Within EV93, CdAl4SbAs2PSe (space group Pm) is found to have a harmonic mean of the directional hole effective masses of 0.344 m₀.
RbAgS3 (space group C2/c) was studied in DFT-LDA (remark: doubtful), where its harmonic mean of the directional hole effective masses equals 1.060 m₀.
CsNaHgTe2 (space group I-4m2) was studied in DFT (r2SCAN), where its harmonic mean of the directional hole effective masses equals 0.297 m₀.
Within DFT (PBEsol), Ba2Sn3O8 (space group C2/m) is found to have a harmonic mean of the directional hole effective masses of 2.096 m₀ and a median energy of optical excitations of 8.425 eV.
K2MnI5 (space group I4mm) was studied in DFT (r2SCAN) (remark: doubtful), where its harmonic mean of the directional hole effective masses equals 0.934 m₀.
Within r2SCAN+SOC, Ca2BiF (space group P21/c) is found to have a harmonic mean of the directional hole effective masses of 0.256 m₀.
Within rVV10, a two-dimensional crystal of Na2ZrCl6 (space group R-3) (3L) is found to have a harmonic mean of the directional hole effective masses of 7.104 m₀.
Within DFT (r2SCAN), BaCa2MgSi2O8 (space group P-3) (remark: doubtful) is found to have a harmonic mean of the directional hole effective masses of 3.662 m₀.
A sheet of SnO2 (space group P-3m1) (3 layers) was studied in r2SCAN+D3(BJ) (remark: doubtful), where its harmonic mean of the directional hole effective masses equals 5.338 m₀.
Within DFT-LDA, CsAuTeSe2 (space group C2/c) (remark: doubtful) is found to have a harmonic mean of the directional hole effective masses of 1.486 m₀.
K3YCl6 (space group R-3) was studied in TM (remark: doubtful), where its harmonic mean of the directional hole effective masses equals 1.534 m₀.
SnGe2SiTe4S4 (space group P2) was studied in AM05, where its harmonic mean of the directional hole effective masses equals 0.768 m₀.
BaAl2Po4 (space group I422) was studied in DFT-LDA, where its harmonic mean of the directional hole effective masses equals 0.189 m₀.
Mg2MnI6 (space group P-31m) was studied in r2SCAN+SOC (remark: doubtful), where its harmonic mean of the directional hole effective masses equals 0.716 m₀.
A two-dimensional crystal of In5GaSe3S3 (space group Cm) (2L) was studied in rev-vdW-DF2 (remark: doubtful), where its harmonic mean of the directional hole effective masses equals 3.067 m₀.
SrScAgTe2Se (space group Cmc21) was studied in DFT (PBEsol), where its harmonic mean of the directional hole effective masses equals 0.280 m₀, its median energy of optical excitations equals 3.161 eV and its ΔE_mix vs. Cmcm SrScAgTe3 and Cmcm SrScAgSe3 equals 13.15 meV per atom.